| Crystal | Case | Theory | Remark | A_iso(²⁹Si) [MHz] | ²⁹Si anisotropic HFCC A_aniso (A∥ = A_iso + 2A_aniso) [MHz] |
|---|---|---|---|---|---|
| elemental silicon (Si) | sulfur substitutional adjacent to a bismuth substitutional (S_Si–Bi_Si), charge 0, spin 1/2, about Cs symmetry, nucleus: Si with 4 Si at 2.34 to 2.36 Å, 5.82 Å from the atom with the most spin, mean of 2 alike | HSE06 hybrid DFT | probably depends on the cell's size; the isotropic part lacks core polarization | -18.9 | -0.41 |